compound	space group	system	theory	remark	result
bromellite (BeO)	-	Sc_{Be} center	r2SCAN	-	distance from the Sc atom to its nearest neighbour, O (charge -2) 2.00 Å; displacement of the Sc atom from the lattice site (charge -2) 0.48 Å; distance from the Sc atom to its nearest neighbour, O (charge -3) 1.98 Å; displacement of the Sc atom from the lattice site (charge -3) 0.49 Å
HfSiO4	I41/amd	Sc on Si's site	DD-RSH-CAM	this charge state isn't settled	distance from the Sc atom to its nearest neighbour, O (charge +3) 1.87 Å; displacement of the Sc atom from the lattice site (charge +3) 1.71 Å; distance from the Sc atom to its nearest neighbour, O (charge +2) 1.87 Å; displacement of the Sc atom from the lattice site (charge +2) 1.41 Å; distance from the Sc atom to its nearest neighbour, O (charge -1) 1.88 Å; displacement of the Sc atom from the lattice site (charge -1) 0.00 Å